Computed values

Calculations on an H atom (no metal; nearest O at 2.39 and 2.41 Å; H at 0.748 Å) at an O vacancy holding two H (charge +1; as H2; the missing O was bonded to 1 In, 2 Ga and 1 Zn; nearest metals Ga at 2.1 Å, Ga at 2.3 Å, In at 2.4 Å, Zn at 2.8 Å and Ga at 3.4 Å) in amorphous 2:3:1 indium-gallium-zinc oxide with HSE06 on r2SCAN geometries (remark: not checked against measurements; a learned potential made the glass; this form is never the stable one in HSE06) yield an isotropic ¹H hyperfine coupling of 12.5 MHz, a principal ¹H hyperfine value (smallest in size) of 9.0 MHz, a principal ¹H hyperfine value (middle in size) of 11.6 MHz and a principal ¹H hyperfine value (largest in size) of 16.8 MHz.
With LAK on r2SCAN geometries, we obtain for an H atom (neighbours Ga at 1.58 Å (which has 3 O), Zn at 1.92 Å (3 O); nearest O at 2.53 and 2.62 Å) at an O vacancy holding one H (charge 0; as H on metal; the missing O was bonded to 2 Ga and 1 Zn; nearest metals Ga at 1.9 Å, Ga at 2.0 Å, Zn at 2.1 Å, Ga at 2.6 Å and Zn at 3.1 Å) in non-crystalline Ga-Zn oxide of metal composition Ga:Zn = 2:1 (remark: not checked against measurements; a learned potential made the glass; this form is never the stable one in HSE06) an isotropic ¹H hyperfine coupling of 5.7 MHz, a principal ¹H hyperfine value (smallest in size) of 4.7 MHz, a principal ¹H hyperfine value (middle in size) of 4.9 MHz and a principal ¹H hyperfine value (largest in size) of 7.5 MHz.
Calculations on an H atom (neighbours Zn at 1.64 Å (which has 3 O); nearest O at 2.53 and 2.71 Å) with the most spin in its sphere at an O vacancy holding two H (charge +1; as two H on metals; the missing O was bonded to 2 Ga and 2 Zn; nearest metals Ga at 1.8 Å, Zn at 2.1 Å, Ga at 2.7 Å, Zn at 3.0 Å and Zn at 3.6 Å) in amorphous InGaZnO4 of low density (5.24 g/cm³) with r2SCAN (remark: a learned potential made the glass; the structure isn't a minimum in HSE06; this form is never the stable one in HSE06) yield an isotropic ¹H hyperfine coupling of 811 MHz, a principal ¹H hyperfine value (smallest in size) of 810 MHz, a principal ¹H hyperfine value (middle in size) of 811 MHz and a principal ¹H hyperfine value (largest in size) of 814 MHz.
With r2SCAN, we obtain for an H atom (neighbours Zn at 1.84 Å (which has 4 O), In at 2.00 Å (4 O); nearest O at 2.60 and 2.72 Å) at an O vacancy holding one H (charge 0; as H on metal; the missing O was bonded to 2 In and 1 Zn; nearest metals In at 2.3 Å, Zn at 2.5 Å, Zn at 2.6 Å, In at 2.7 Å and In at 2.8 Å) in non-crystalline In-Zn oxide of metal composition In:Zn = 1:5 (remark: not checked against measurements; a learned potential made the glass; the structure isn't a minimum in HSE06; this form is never the stable one in HSE06) an isotropic ¹H hyperfine coupling of 70.7 MHz, a principal ¹H hyperfine value (smallest in size) of 67.9 MHz, a principal ¹H hyperfine value (middle in size) of 68.9 MHz and a principal ¹H hyperfine value (largest in size) of 75.4 MHz.
With HSE06 on r2SCAN geometries, we obtain for an H atom (neighbours Zn at 1.68 Å (which has 3 O), Zn at 1.85 Å (4 O); nearest O at 2.51 and 2.54 Å) with the most spin in its sphere at interstitial H (charge 0; as H on metal; nearest metals Zn at 1.7 Å, Zn at 1.9 Å, Ga at 2.9 Å, Zn at 3.6 Å and Ga at 3.7 Å) in non-crystalline Ga-Zn oxide of metal composition Ga:Zn = 1:2 (remark: a learned potential made the glass; the structure isn't a minimum in HSE06; this form is never the stable one in HSE06) an isotropic ¹H hyperfine coupling of 798 MHz, a principal ¹H hyperfine value (smallest in size) of 796 MHz, a principal ¹H hyperfine value (middle in size) of 798 MHz and a principal ¹H hyperfine value (largest in size) of 801 MHz.
With LAK on r2SCAN geometries, we obtain for an H atom (nearest O at 1.005 and 2.96 Å; its O has Ga at 1.89 Å (which has 4 O), Ga at 2.05 Å (5 O)) at interstitial H (charge 0; as a hydroxyl; nearest metals Ga at 2.1 Å, Ga at 2.4 Å, Ga at 2.6 Å, Ga at 2.9 Å and Ga at 3.4 Å) in amorphous Ga2O3 (remark: not checked against measurements; a learned potential made the glass; this form is never the stable one in HSE06) an isotropic ¹H hyperfine coupling of -12.8 MHz, a principal ¹H hyperfine value (smallest in size) of -44.1 MHz, a principal ¹H hyperfine value (middle in size) of -44.8 MHz and a principal ¹H hyperfine value (largest in size) of 50.6 MHz.
Calculations on an H atom (neighbours Zn at 1.71 Å (which has 4 O), Zn at 1.86 Å (3 O); nearest O at 2.41 and 2.43 Å) with the most spin in its sphere at interstitial H (charge 0; as H on metal; nearest metals Zn at 1.7 Å, Zn at 1.9 Å, Zn at 2.7 Å, In at 2.8 Å and Zn at 2.8 Å) in amorphous In-Ga-Zn oxide (In:Ga:Zn = 1:3:2) with HSE06 on r2SCAN geometries (remark: a learned potential made the glass; this form is never the stable one in HSE06) yield an isotropic ¹H hyperfine coupling of 911 MHz, a principal ¹H hyperfine value (smallest in size) of 909 MHz, a principal ¹H hyperfine value (middle in size) of 911 MHz and a principal ¹H hyperfine value (largest in size) of 914 MHz.
Calculations on an H that isn't a hydroxyl's at interstitial H (charge 0; with a neutral H atom or a hole on O) in non-crystalline Ga-Zn oxide of metal composition Ga:Zn = 1:5 with HSE06 on r2SCAN geometries (remark: a learned potential made the glass; such forms are almost never the stable ones; some sites aren't minima in HSE06; some sites ionize in HSE06) yield an isotropic ¹H hyperfine coupling (mean over 9 sites) of 658 MHz, an isotropic ¹H hyperfine coupling (lowest of 9 sites) of 461 MHz, an isotropic ¹H hyperfine coupling (highest of 9 sites) of 829 MHz and a scatter (1σ) of the isotropic ¹H hyperfine coupling (over 9 sites) of 135 MHz.
With LAK on r2SCAN geometries, we obtain for an H atom (neighbours In at 1.87 Å (which has 4 O), In at 1.95 Å (4 O); nearest O at 2.76 and 2.82 Å) at an O vacancy holding one H (charge 0; as H on metal; the missing O was bonded to 4 In; nearest metals In at 1.9 Å, In at 2.3 Å, Zn at 2.6 Å, In at 2.8 Å and In at 2.9 Å) in amorphous 10:1:1 indium-gallium-zinc oxide (remark: not checked against measurements; a learned potential made the glass; it may ionize in a larger cell; this form is never the stable one in HSE06) an isotropic ¹H hyperfine coupling of 27.3 MHz, a principal ¹H hyperfine value (smallest in size) of 25.2 MHz, a principal ¹H hyperfine value (middle in size) of 25.7 MHz and a principal ¹H hyperfine value (largest in size) of 30.8 MHz.
With HSE06 on r2SCAN geometries, we obtain for an H atom (neighbours Ga at 1.58 Å (which has 3 O); nearest O at 2.69 and 2.75 Å) at an O vacancy holding one H (charge 0; as H on metal; the missing O was bonded to 2 Ga; nearest metals Ga at 1.6 Å, Ga at 1.9 Å, Ga at 2.6 Å, In at 3.2 Å and Ga at 3.5 Å) in amorphous In-Ga oxide (In:Ga = 1:2) (remark: not checked against measurements; a learned potential made the glass; it may ionize in a larger cell; this form is never the stable one in HSE06) an isotropic ¹H hyperfine coupling of 151 MHz, a principal ¹H hyperfine value (smallest in size) of 147 MHz, a principal ¹H hyperfine value (middle in size) of 149 MHz and a principal ¹H hyperfine value (largest in size) of 157 MHz.
Calculations on an H atom (neighbours Ga at 1.68 Å (which has 4 O), In at 2.00 Å (5 O); nearest O at 2.52 and 2.54 Å; H at 2.20 Å) at an O vacancy holding two H (charge +1; as two H on metals; the missing O was bonded to 1 In and 3 Ga; nearest metals Ga at 2.1 Å, Ga at 2.3 Å, In at 2.3 Å, Ga at 2.9 Å and In at 3.6 Å) in non-crystalline In-Ga oxide of metal composition In:Ga = 1:5 with r2SCAN (remark: a learned potential made the glass; the structure isn't a minimum in HSE06; this form is never the stable one in HSE06) yield an isotropic ¹H hyperfine coupling of 74.6 MHz, a principal ¹H hyperfine value (smallest in size) of 69.6 MHz, a principal ¹H hyperfine value (middle in size) of 72.2 MHz and a principal ¹H hyperfine value (largest in size) of 82.1 MHz.
With r2SCAN, we obtain for an H atom (neighbours Zn at 1.73 Å (which has 4 O), In at 1.87 Å (5 O); nearest O at 2.36 and 2.39 Å) at interstitial H (charge 0; as H on metal; nearest metals Zn at 1.7 Å, In at 1.9 Å, In at 2.8 Å, Zn at 2.9 Å and Zn at 3.0 Å) in amorphous 3:1:2 indium-gallium-zinc oxide (remark: a learned potential made the glass; the structure isn't a minimum in HSE06; this form is never the stable one in HSE06) an isotropic ¹H hyperfine coupling of 363 MHz, a principal ¹H hyperfine value (smallest in size) of 361 MHz, a principal ¹H hyperfine value (middle in size) of 363 MHz and a principal ¹H hyperfine value (largest in size) of 366 MHz.
With r2SCAN, we obtain for an H atom (neighbours Zn at 1.77 Å (which has 4 O), In at 1.84 Å (4 O); nearest O at 2.38 and 2.39 Å) at an O vacancy holding one H (charge 0; as H on metal; the missing O was bonded to 2 In and 2 Zn; nearest metals In at 2.0 Å, Zn at 2.1 Å, In at 2.2 Å, Zn at 2.3 Å and Zn at 3.0 Å) in non-crystalline In-Zn oxide of metal composition In:Zn = 1:1 (remark: not checked against measurements; a learned potential made the glass; it may ionize in a larger cell; this form is never the stable one in HSE06) an isotropic ¹H hyperfine coupling of 22.8 MHz, a principal ¹H hyperfine value (smallest in size) of 21.9 MHz, a principal ¹H hyperfine value (middle in size) of 22.3 MHz and a principal ¹H hyperfine value (largest in size) of 24.2 MHz.
With LAK on r2SCAN geometries, we obtain for an H atom (neighbours Ga at 1.68 Å (which has 4 O), Zn at 1.82 Å (4 O); nearest O at 2.50 and 2.60 Å) at an O vacancy holding one H (charge 0; as H on metal; the missing O was bonded to 2 Ga and 1 Zn; nearest metals Ga at 1.9 Å, Ga at 2.0 Å, Zn at 2.3 Å, Ga at 3.2 Å and Ga at 3.3 Å) in non-crystalline Ga-Zn oxide of metal composition Ga:Zn = 5:1 (remark: not checked against measurements; a learned potential made the glass; it may ionize in a larger cell; this form is never the stable one in HSE06) an isotropic ¹H hyperfine coupling of 81.4 MHz, a principal ¹H hyperfine value (smallest in size) of 75.0 MHz, a principal ¹H hyperfine value (middle in size) of 76.9 MHz and a principal ¹H hyperfine value (largest in size) of 92.2 MHz.
With HSE06 on r2SCAN geometries, we obtain for an H that isn't a hydroxyl's at interstitial H (charge 0; with a neutral H atom or a hole on O) in amorphous 1:3:6 indium-gallium-zinc oxide (remark: a learned potential made the glass; such forms are almost never the stable ones; some sites aren't minima in HSE06; most sites ionize in HSE06) an isotropic ¹H hyperfine coupling (mean over 11 sites) of 850 MHz, an isotropic ¹H hyperfine coupling (lowest of 11 sites) of 379 MHz, an isotropic ¹H hyperfine coupling (highest of 11 sites) of 1200 MHz and a scatter (1σ) of the isotropic ¹H hyperfine coupling (over 11 sites) of 241 MHz.
Calculations on an H atom (neighbours Zn at 2.08 Å (which has 3 O); nearest O at 2.37 and 2.62 Å; H at 0.764 Å) at an O vacancy holding two H (charge +1; as H2; the missing O was bonded to 2 Ga and 2 Zn; nearest metals Ga at 1.9 Å, Zn at 2.4 Å, Zn at 3.0 Å, Zn at 3.0 Å and Ga at 3.1 Å) in non-crystalline Ga-Zn oxide of metal composition Ga:Zn = 1:1 with LAK on r2SCAN geometries (remark: not checked against measurements; a learned potential made the glass; this form is never the stable one in HSE06) yield an isotropic ¹H hyperfine coupling of 58.7 MHz, a principal ¹H hyperfine value (smallest in size) of 57.2 MHz, a principal ¹H hyperfine value (middle in size) of 57.8 MHz and a principal ¹H hyperfine value (largest in size) of 61.1 MHz.